{"compound": "L21 ScCu2In", "method": "r2SCAN", "calculated band gap [eV]": 0.00}